Calculated properties

- Ge₂PdZr₂ (space group P4/mbm, #127), (100)-oriented surface, film 9.9 angstroms in thickness: hybrid DFT (HSE06) density of states within about 0.2 eV of the Fermi level 0.509 states/eV per atom
- AlPd₂ScSr (space group I4̄m2, #119): r2SCAN+D3(BJ)-ATM density of states within about 0.2 eV of the Fermi level 0.639 states/eV per atom
- MnSbTe (space group P3m1), sheet, 2 layers: r2SCAN+rVV10 density of states within about 0.2 eV of the Fermi level 0.424 states/eV per atom, spin polarisation near the Fermi level -0.17 %, largest spin moment on one atom 3.427 μB
- CoHfRuZr (space group F4̄3m, #216), (110)-oriented surface, film 6.7 angstroms in thickness: EV93 density of states within about 0.2 eV of the Fermi level 0.780 states/eV per atom, spin polarisation near the Fermi level -7.86 %, largest spin moment on one atom 0.940 μB
- Ti4Fe2As3 (space group Amm2), (010) surface, 22.1 Å film: r2SCAN+rVV10 (remark: doubtful) density of states within about 0.2 eV of the Fermi level 0.548 states/eV per atom, spin polarisation near the Fermi level -30.42 %, largest spin moment on one atom 3.024 μB
- MoS₃SeV (space group Cm, #8), nanosheet, N = 2 layers: r2SCAN+D3(BJ) density of states within about 0.2 eV of the Fermi level 0.504 states/eV per atom
- Te (space group Pm-3m): DFT-PBEsol density of states within about 0.2 eV of the Fermi level 0.574 states/eV per atom, mean Fermi velocity 15.51 10⁵ m/s
- CaHg2 (space group P6/mmm), (11-20) surface, 12.2 Å film: TASK (remark: doubtful) density of states within about 0.2 eV of the Fermi level 0.580 states/eV per atom
- AlMoRu (space group I4mm, #107), (110)-oriented surface, film 4.2 angstroms in thickness: HSE12s density of states within about 0.2 eV of the Fermi level 0.668 states/eV per atom
- Hf2TiN (space group Immm), (010) surface, 10.2 Å film: hybrid DFT (HSE06) density of states within about 0.2 eV of the Fermi level 0.463 states/eV per atom
- Ta3VW4 (space group P4/mmm): r2SCAN+D3(BJ)-ATM+SOC density of states within about 0.2 eV of the Fermi level 0.758 states/eV per atom
- CuPtSb (space group Cmce), (001) surface, 6.4 Å film: DFT (LDA) density of states within about 0.2 eV of the Fermi level 0.461 states/eV per atom
- BaFe₂Si₂ (space group I4/mmm, #139), (100)-oriented surface, film 8.1 angstroms in thickness: DFT (r2SCAN) density of states within about 0.2 eV of the Fermi level 0.480 states/eV per atom, spin polarisation near the Fermi level 5.79 %, largest spin moment on one atom 2.435 μB
- Zr2TiSi2 (space group P4/mbm), (100) surface, 10.2 Å film: GAM density of states within about 0.2 eV of the Fermi level 1.091 states/eV per atom
- Co₄FeGe, thin film exposing the (100) face, approximately 15 Å thick, indexed in the ordered unit cell, with Pt on the outermost Co sites: DFT (LDA) density of states within about 0.2 eV of the Fermi level 1.100 states/eV per atom, spin polarisation near the Fermi level -40.46 %, largest spin moment on one atom 2.478 μB
- Al₃Au₂Hf₂IrZr (space group Amm2, #38), (010)-oriented surface, film 17.5 angstroms in thickness: DFT (r2SCAN) density of states within about 0.2 eV of the Fermi level 0.473 states/eV per atom